{"compound": "RuNb3CN2", "space_group": "I4mm", "system": "4 GPa", "method": "DFT (r2SCAN)", "density of states within about 0.2 eV of the Fermi level [states/eV per atom]": 0.522}
{"compound": "CdCr6Ge", "space_group": "Pm-3", "method": "DFT-PBEsol", "density of states within about 0.2 eV of the Fermi level [states/eV per atom]": 0.694, "shear modulus (Hill average) [GPa]": 103.8, "Young's modulus (Hill average) [GPa]": 267.4, "elastic constant C11 [GPa]": 381.2, "elastic constant C12 [GPa]": 124.8, "elastic constant C44 [GPa]": 90.12}
{"compound": "AuYO3", "space_group": "R32", "method": "AM05", "density of states within about 0.2 eV of the Fermi level [states/eV per atom]": 0.839}
{"compound": "NbTaO4", "space_group": "Cmmm", "method": "DFT (r2SCAN)", "density of states within about 0.2 eV of the Fermi level [states/eV per atom]": 0.454}
{"compound": "Hf3ZrN4", "space_group": "I4/mmm", "system": "-1.2% biaxial strain in the (110) plane", "method": "DFT-PBEsol", "density of states within about 0.2 eV of the Fermi level [states/eV per atom]": 0.297}
{"compound": "CaAu2Si2", "space_group": "I4/mmm", "system": "at 6 GPa", "method": "BLYP", "density of states within about 0.2 eV of the Fermi level [states/eV per atom]": 0.251}
{"compound": "Ni3PtGeSi3", "space_group": "Pm", "system": "ε_biax = +1% in the (001) plane", "method": "DFT-PBEsol", "density of states within about 0.2 eV of the Fermi level [states/eV per atom]": 0.275, "energy relative to the unstrained cell [meV/atom]": 2.177, "mean in-plane stress, positive in tension [GPa]": 2.594}
{"compound": "TiZr2Hf2N5", "space_group": "R-3m", "method": "WC", "density of states within about 0.2 eV of the Fermi level [states/eV per atom]": 0.363}
{"compound": "LaB6", "space_group": "Pm-3m", "system": "2.5 GPa", "method": "DFT (LDA)", "density of states within about 0.2 eV of the Fermi level [states/eV per atom]": 0.127}
{"compound": "AgPdRb2F6", "space_group": "I4/mmm", "system": "ε_[001] = -1%, uniaxial", "method": "DFT-PBE", "density of states within about 0.2 eV of the Fermi level [states/eV per atom]": 0.363}
{"compound": "Heusler LiAg2Sn", "space_group": "Fm-3m", "method": "DFT-PBE", "density of states within about 0.2 eV of the Fermi level [states/eV per atom]": 0.240, "mean Fermi velocity [10⁵ m/s]": 11.61, "shear modulus (Hill average) [GPa]": 17.89, "Young's modulus (Hill average) [GPa]": 48.84, "elastic constant C11 [GPa]": 67.01, "elastic constant C12 [GPa]": 57.17}
{"compound": "TaScAs2Cl2", "space_group": "P2/m", "method": "PBE+D3(BJ)", "density of states within about 0.2 eV of the Fermi level [states/eV per atom]": 0.397}
{"compound": "Al4Ni3Co", "space_group": "P4/mmm", "method": "DFT (LDA)", "density of states within about 0.2 eV of the Fermi level [states/eV per atom]": 0.470}
{"compound": "AlCuAg2", "space_group": "P-6m2", "system": "4 GPa", "method": "SCAN", "density of states within about 0.2 eV of the Fermi level [states/eV per atom]": 0.201}
{"compound": "TaNbCN", "space_group": "Pm", "system": "-1% biaxial strain in the (001) plane", "method": "DFT (r2SCAN)", "density of states within about 0.2 eV of the Fermi level [states/eV per atom]": 0.509}
{"compound": "PbP", "space_group": "P4/mmm", "method": "optB88-vdW", "density of states within about 0.2 eV of the Fermi level [states/eV per atom]": 0.604}